Computed values

Q: What does r²SCAN give for Sc$_{4}$NiCu$_{2}$Ag (R$\bar{3}$m, rhombohedral) (remark: metallic, and in good metals electrons carry most of the heat)?
A: The Pugh's ratio B/G is 2.57, the longitudinal sound velocity is 5.14 km/s, the speed of sound (transverse waves) is 2.60 km/s, the v$_{m}$ is 2.92 km/s, the Debye temperature T$_{D}$ is 335 K and the minimum lattice contribution to the thermal conductivity is 0.86 W m⁻¹ K⁻¹.